[r2SCAN+rVV10] HfO2 (amorphous, 6.7 surface F per nm²), surface Hf atom (bonded to 4 O and 2 F; 3.4 Å below the surface's top heavy atom) (remark: one small patch, and a learned potential made the glass; the surface is metastable, as it has a lower form): distance from Hf to its nearest bonded O neighbour = 1.97 Å, d_max(Hf–O) = 2.12 Å, distance from Hf to its nearest bonded F neighbour = 2.09 Å, d_max(Hf–F) = 2.14 Å